1. spinel CdIn2O4 (Fd-3m), +1.5% biaxial strain in the (001) plane, other dimensions held: DFT (PBEsol) energy relative to the unstrained cell 4.465 meV/atom, mean in-plane stress, positive in tension 4.242 GPa